Simulation summary

native cobalt oxide, modelled as wurtzite CoO(0001) with 5.7 bridging OH/nm², reaction MoO2Cl2 → MoO2Cl* + Cl* at a full inhibitor layer of 3-hexyne (bound by hexyne + H* → C6H11*; 2.8 per nm²), 1.40 nm² cell, gas at 10 Pa / transition-state theory on r2SCAN+rVV10 (remark: not checked against measurements; from a constrained structure, not a true saddle; the top may be a constrained point on the way into the layer; with estimated vibrations) / lg(A/s⁻¹) for the forward reaction of the adsorbed reactant, T = 400 °C: 12.0 / log10 of the rate constant from the adsorbed state in s⁻¹ at 400 °C: 2.5
bare rhodium(111), reaction Hf(NMe2)4 → Hf(NMe2)3* + NMe2* (Hf(NMe2)4 = tetrakis(dimethylamido)hafnium) at a full inhibitor layer of aniline (bound by aniline → C6H6N* + ½ H2; 3.0 per nm²), 0.99 nm² cell, gas at 10 Pa / transition-state theory on r2SCAN+rVV10 (remark: not checked against measurements; an unconfirmed saddle; r2SCAN+rVV10's magnetism here may be an artefact; the inhibitors move aside, over an unknown barrier; with estimated vibrations) / lg(A/s⁻¹) for the forward reaction of the adsorbed reactant, T = 250 °C: 8.5 / log10 of the rate constant from the adsorbed state in s⁻¹ at 250 °C: -5.2
disordered RuO2 layer on Ru(0001), with 3.8 OH per nm² (a model of ruthenium's native oxide), reaction Ru(EtCp)2 → C14H17Ru* + H* (by C-H scission; Ru(EtCp)2 = bis(ethylcyclopentadienyl)ruthenium) at a full inhibitor layer of bis(dimethylamino)dimethylsilane (bound by SiMe2(NMe2)2 + H* → SiC4H12N* + C2H7N; 1.9 per nm²), 1.57 nm² cell, gas at 10 Pa / transition-state theory on r2SCAN+rVV10 (remark: not checked against measurements; an unconfirmed saddle; one patch of a glass that a learned potential made; with estimated vibrations) / lg(A/s⁻¹) for the forward reaction of the adsorbed reactant, T = 250 °C: 13.5 / log10 of the rate constant from the adsorbed state in s⁻¹ at 250 °C: -13.6
amorphous HfO2 with 6.7 OH/nm², reaction HfCl4 → HfCl3* + Cl* at a full inhibitor layer of benzoic acid (bound by PhCOOH + OH* → C7H5O2* + H2O; 5.0 per nm²), less one molecule per cell,, 1.19 nm² cell, gas at 10 Pa / transition-state theory on r2SCAN+rVV10 (remark: not checked against measurements; from a constrained structure, not a true saddle; one patch of a glass that a learned potential made; the top may be a constrained point on the way into the layer; with estimated vibrations) / lg(A/s⁻¹) for the forward reaction of the adsorbed reactant, T = 250 °C: 12.5 / log10 of the rate constant from the adsorbed state in s⁻¹ at 250 °C: 6.1
bare platinum(111), reaction Hf(NMe2)4 → Hf(NMe2)3* + NMe2* (Hf(NMe2)4 = tetrakis(dimethylamido)hafnium) at a full inhibitor layer of butylphosphonic acid (bound by BuPO3H2 → PC4H10O3* + ½ H2; 4.8 per nm²), 1.67 nm² cell, gas at 10 Pa / transition-state theory on r2SCAN+rVV10 (remark: not checked against measurements; a surface atom is drawn up, over an unknown barrier; from a constrained structure, not a true saddle; the inhibitors move aside, over an unknown barrier; with estimated vibrations) / lg(A/s⁻¹) for the forward reaction of the adsorbed reactant, T = 250 °C: 11.7 / log10 of the rate constant from the adsorbed state in s⁻¹ at 250 °C: -25.6
Si(100)-(2×1):NH2,H (one pair per dimer, NH2 confined to one side of the dimer row), reaction Mo(CO)6 → MoC6O6(NH2)* (in which the surface's Si-N bond parts, with what it took from the surface in brackets), 1.18 nm² cell, gas at 10 Pa / transition-state theory on r2SCAN+rVV10 (remark: this method missed its lab check on sticking probabilities; with estimated vibrations) / lg(A/s⁻¹) for the forward reaction of the adsorbed reactant, T = 250 °C: 10.5 / log10 of the rate constant from the adsorbed state in s⁻¹ at 250 °C: -0.7
amorphous WO3 with 4.1 OH per nm² (a model of tungsten's native oxide), carrying the product of O-H* + Ru(EtCp)(dmpd) → O-Ru(EtCp)* + Hdmpd, reaction Ru(EtCp)* + H2 → RuH(EtCp)* + H* (with that H on an atom that held the fragment), 1.46 nm² cell, gas at 10 Pa / transition-state theory on r2SCAN+rVV10 (remark: not checked against measurements; one patch of a glass that a learned potential made; the adsorbed and transition states count from slightly different forms of the surface; the precursor's own reaction is doubtful; the reference surface relaxed to a lower form) / lg(A/s⁻¹) for the forward reaction of the adsorbed reactant, T = 250 °C: 13.1 / log10 of the rate constant from the adsorbed state in s⁻¹ at 250 °C: 1.0
bare TiN(100) slab, reaction [C6H6N]* + LaCp3 → C5H5* + [C6H6N]La(C5H5)2 (LaCp3 = tris(cyclopentadienyl)lanthanum) at a full inhibitor layer of aniline (bound by aniline → C6H6N* + ½ H2; 4.5 per nm²), 1.78 nm² cell, gas at 10 Pa / transition-state theory on r2SCAN+rVV10 (remark: not checked against measurements; an inhibitor lifts off the surface, over an unknown barrier; from a constrained structure, not a true saddle; its electronic state is in doubt; with estimated vibrations) / lg(A/s⁻¹) for the forward reaction of the adsorbed reactant, T = 250 °C: 12.7 / log10 of the rate constant from the adsorbed state in s⁻¹ at 250 °C: -16.0
bare ruthenium(0001), reaction Mn(EtCp)2 → Mn(EtCp)* + EtCp* (Mn(EtCp)2 = bis(ethylcyclopentadienyl)manganese), 1.01 nm² cell, gas at 10 Pa / transition-state theory on r2SCAN+rVV10 (remark: this method missed its lab check on sticking probabilities; crowded by its periodic images; from a constrained structure, not a true saddle; the adsorbed molecule has a nearly broken bond; with estimated vibrations) / lg(A/s⁻¹) for the forward reaction of the adsorbed reactant, T = 250 °C: 13.1 / log10 of the rate constant from the adsorbed state in s⁻¹ at 250 °C: 6.7
H-terminated 4H-SiC(0001) (one H per surface Si atom), reaction Si-H* + Ru(dmbd)(CO)3 → Si-Ru(CO)3(dmbd·H)* (Ru(dmbd)(CO)3 = tricarbonyl(2,3-dimethylbutadiene)ruthenium), 0.98 nm² cell, gas at 10 Pa / transition-state theory on r2SCAN+rVV10 (remark: this method missed its lab check on sticking probabilities; on the hexagonally stacked one of this polytype's two terraces; with estimated vibrations) / lg(A/s⁻¹) for the forward reaction of the adsorbed reactant, T = 250 °C: 13.6 / log10 of the rate constant from the adsorbed state in s⁻¹ at 250 °C: -8.0
bare copper(111), reaction [C12H28NSi]* + HfCp(NMe2)3 → NMe2* + [C12H28NSi]Hf(C5H5)(NMe2)2* (HfCp(NMe2)3 = (cyclopentadienyl)tris(dimethylamido)hafnium) at a full inhibitor layer of (dimethylamino)dimethyl(octyl)silane (bound by SiMe2(nOct)(NMe2) → SiC12H28N* + ½ H2; 1.3 per nm²), 1.48 nm² cell, gas at 10 Pa / transition-state theory on r2SCAN+rVV10 (remark: not checked against measurements; with estimated vibrations) / lg(A/s⁻¹) for the forward reaction of the adsorbed reactant, T = 250 °C: 12.7 / log10 of the rate constant from the adsorbed state in s⁻¹ at 250 °C: -10.6
amorphous Al2O3 with 7.2 OH/nm², reaction SiH3Cl → SiH3* + Cl* (with one of the surface's OH pulled off it and onto the Si in the product's settled form, so that the unit has no bond to the surface), 1.11 nm² cell, gas at 10 Pa / transition-state theory on r2SCAN+rVV10 (remark: this method missed its lab check on sticking probabilities; a lower path may exist; includes a surface proton's move; one patch of a glass that a learned potential made; the slab has a lower form; with estimated vibrations) / lg(A/s⁻¹) for the forward reaction of the adsorbed reactant, T = 250 °C: 12.5 / log10 of the rate constant from the adsorbed state in s⁻¹ at 250 °C: 0.6
bare tungsten(110), reaction Ru(tmm)(CO)3 → Ru(tmm)(CO)2* + CO* (Ru(tmm)(CO)3 = tricarbonyl(trimethylenemethane)ruthenium) at a full inhibitor layer of butanal (bound by butanal → C4H7O* + ½ H2; 4.0 per nm²), less one molecule per cell,, 1.48 nm² cell, gas at 10 Pa / transition-state theory on r2SCAN+rVV10 (remark: not checked against measurements; from a constrained structure, not a true saddle; the inhibitors move aside, over an unknown barrier; the rate leaves out the wait in a deeper state, so may be far too fast; the top may be a constrained point on the way into the layer; the top may be too high; with estimated vibrations) / lg(A/s⁻¹) for the forward reaction of the adsorbed reactant, T = 250 °C: 13.5 / log10 of the rate constant from the adsorbed state in s⁻¹ at 250 °C: 4.0 / common logarithm of the rate coefficient for the reverse process (per second) at 250 °C: -13.2 / log10 of the reaction probability at 250 °C: -5.3
amorphous MoO3 with 4.1 OH per nm² (a model of molybdenum's native oxide), reaction O-H* + Ru(EtCp)2 → O-Ru(EtCp)* + EtCpH (Ru(EtCp)2 = bis(ethylcyclopentadienyl)ruthenium) at a full inhibitor layer of bis(dimethylamino)dimethylsilane (bound by SiMe2(NMe2)2 + H* → SiC4H12N* + C2H7N; 2.0 per nm²), less one molecule per cell,, 1.46 nm² cell, gas at 10 Pa / transition-state theory on r2SCAN+rVV10 (remark: not checked against measurements; from a constrained structure, not a true saddle; one patch of a glass that a learned potential made; the adsorbed precursor is ionized, so this holds only at about one per cell; with estimated vibrations) / lg(A/s⁻¹) for the forward reaction of the adsorbed reactant, T = 250 °C: 13.2 / log10 of the rate constant from the adsorbed state in s⁻¹ at 250 °C: -5.1
amorphous SiO2 with 4.1 OH/nm², reaction Ir(MeCp)(chd) → Ir(MeCp)* + chd (Ir(MeCp)(chd) = (1,3-cyclohexadiene)(methylcyclopentadienyl)iridium), 1.45 nm² cell, gas at 10 Pa / transition-state theory on r2SCAN+rVV10 (remark: this method missed its lab check on sticking probabilities; one patch of a glass that a learned potential made; the products lie above the transition state; the slab has a lower form; with estimated vibrations) / lg(A/s⁻¹) for the forward reaction of the adsorbed reactant, T = 250 °C: 11.9 / log10 of the rate constant from the adsorbed state in s⁻¹ at 250 °C: -8.3
(110) face of molybdenum with a half monolayer of atomic oxygen adsorbed in threefold hollow positions (2×1 periodicity), reaction Hf(NMe2)4 → C8H23HfN4* + H* (by C-H scission, on the surface's metal atoms; Hf(NMe2)4 = tetrakis(dimethylamido)hafnium) at a full inhibitor layer of (dimethylamino)trimethylsilane (bound by SiMe3(NMe2) → SiC3H9* + C2H6N*; 1.1 per nm²), 1.82 nm² cell, gas at 10 Pa / transition-state theory on r2SCAN+rVV10 (remark: not checked against measurements; the inhibitors move aside, over an unknown barrier; with estimated vibrations) / lg(A/s⁻¹) for the forward reaction of the adsorbed reactant, T = 250 °C: 7.8